Simulation summary

HSE06 run on KAl₇Si₂F₃₀ in C2/c, monoclinic finished: calculated least direct gap = 9.44 eV
r2SCAN run on K₂Sc₃InSe₆ in C2/m, monoclinic, neutral selenium vacancy finished: change of the net moment by a vacancy = 0.00 μB
r2SCAN run on Na₂NbO₂(AsO₄) in C2/c, monoclinic finished: bulk modulus = 63 GPa
r2SCAN run on YGa₂Al in P3̄m1, trigonal finished: formation energy = -0.50 eV/atom
r2SCAN run on HoIrIn in P-62m, neutral Ho vacancy, Ho-rich finished: formation energy = 3.86 eV
r2SCAN+rVV10 run on CsK₂Sc₉Te₁₂ in C2/m, monoclinic finished: formation energy = -1.42 eV/atom
r2SCAN run on CsRh₃O₆(001) surface in Cm, monoclinic finished: surface energy = 0.31 J/m2
r2SCAN+rVV10 run on Sr₂NiBON(110) surface in P4/nmm, tetragonal, spin-unpolarized finished: surface energy = 0.98 J/m2
r2SCAN+D4 run on (C₁₆H₁₇ONSe)(C₁₆H₁₇O₂N) in P1, triclinic, (010) facet finished: surface energy = 0.09 J/m2
r2SCAN run on NaTi₉Ta₄NS₂₅ in P3, trigonal finished: formation energy = -1.41 eV/atom
the study of adsorption in HSE06+D4 (starting from r2SCAN's structures) run on Hf₃NbC₄(100) surface in Pm3̄m, cubic (remark: on one of two sides that nearly tie) finished: adsorption energy of H by HSE06+D4 = -0.44 eV
r2SCAN+rVV10 run on CuMg2AlTe4 in I-42m finished: volume = 30.1 Å³/atom
r2SCAN run on Fe₅Pd₇ in C2/m, monoclinic finished: bulk modulus = 176 GPa
a learned potential, on a structure that the potential relaxed and DFT didn't run on Pt₃Sb in P6₃/mmc, hexagonal finished: volume by a learned potential, on a structure that it relaxed and DFT didn't = 16.27 Å³ per atom, formation energy by a learned potential, on a structure that it relaxed and DFT didn't = -0.143 eV per atom, energy above rivals by a learned potential, on a structure that it relaxed and DFT didn't = 88 meV per atom
HSEsol run on La₃GdW₆O₂₄ in P1, triclinic finished: volume = 14.5 Å³/atom
r2SCAN run on Hf₈Cu₅Pb₂ in P4/mmm, tetragonal finished: net magnetic moment = 0.00 μB/atom
r2SCAN+rVV10 run on BaY₄Ga₅ in Cmcm, orthorhombic finished: volume = 25.9 Å³/atom
r2SCAN run on PtSiSb in Pbca, orthorhombic finished: formation energy = -0.52 eV/atom
r2SCAN+rVV10 run on tin sesquiselenide in R3̄m, rhombohedral finished: bulk modulus = 31 GPa
r2SCAN+rVV10 run on monoclinic nickel tungstate finished: density = 8.09 g/cm³, energy above competing phases = -74 meV/atom
r2SCAN run on KBa₃Pb₃Cl₁₃ in R3, rhombohedral finished: volume = 32.9 Å³/atom
HSE06 run on NaHf4N5 in R-3m finished: calculated band gap = 0.00 eV
r2SCAN run on BaTa₁₂S₈ in C2, monoclinic finished: formation energy = -0.96 eV/atom
r2SCAN run on CsAg₂VSe₂S₂ in P2, monoclinic finished: volume = 31.9 Å³/atom